Computed values

According to r2SCAN, KAsOF$_{4}$(11$\bar{1}$) (No. 14) (terminated by F (out of 3 F) over 2 F (out of 3 F) and O) has an outward relaxation of surface F atoms relative to the slab center of -0.05 Å.